According to one-shot HSE06 on r2SCAN+rVV10 orbitals and geometries, a t-HfO₂ (001) slab in vacuum (P42/nmc, 6 cation layers) (orientation given for a 3.6 × 3.6 × 5.2 Å bulk cell, 1 × 2 nitrogen atoms replacing 1 × 3 oxygen atoms per 25 Å² cell on each face) (remark: not checked against measurements; the film left that phase as it relaxed, and what it became depends on the search) has a slab excess energy over the bulk crystal and isolated NH₃ and H₂O at 0 K, divided by the combined area of both faces of 4.276 J/m2, an E_form referenced to monoclinic P21/c bulk and free molecular NH₃ and H₂O at 0 K of 1286.2 meV per cation and an energy to replace 3 O of the bare film with 2 N, using NH₃ and producing H₂O (negative if favored) of 4.669 eV.

At the one-shot HSE06 on r2SCAN+rVV10 orbitals and geometries level, a polar o-phase (Pca21) ZrO₂ (111) film with 5 layers of metal ions and vacuum on both sides (top and bottom surfaces each losing 2 O per 46 Å² cell and gaining 2 F per O lost, polar direction c) (remark: not checked against measurements; includes the effect of the field from its faces' net charge; it may have no barrier to the lower form; only metastable) shows a slab excess energy over the bulk crystal and isolated HF and H₂O at 0 K, divided by the combined area of both faces of -0.150 J/m2, an E_form referenced to monoclinic P21/c bulk and free molecular HF and H₂O at 0 K of 19.6 meV per cation and a total-energy change per oxygen atom of the bare film replaced by 2 F, with uptake of HF and release of H₂O (exothermic if negative) of -1.993 eV.

At the r2SCAN on r2SCAN+rVV10 geometries level, a polar o-phase (Pca21) Hf₀.₅Zr₀.₅O₂ (111) film with 8 layers of metal ions and vacuum on both sides (polar c axis, layer-by-layer Hf/Zr ordering, no adsorbates) (remark: not checked against measurements; includes the effect of the field from its faces' net charge) shows a slab energy in excess of the bulk crystal divided by the total area of both surfaces of 1.500 J/m2 and an E_rel (reference: bulk monoclinic P21/c) of 320.2 meV per cation.